Calculated properties

a bilayer of BiTeI (Te-Bi-I from the bottom) on BiTeI (I-Bi-Te from the bottom) in AcB BcA stacking (sites lettered from the bottom, anions in capitals) was studied in HSE06-D3(BJ) on r2SCAN+rVV10 geometries (remark: not checked against measurements; sensitive to the layer spacing, which this method didn't relax), where its energy relative to AcB CaB stacking equals 206.81 meV per unit cell.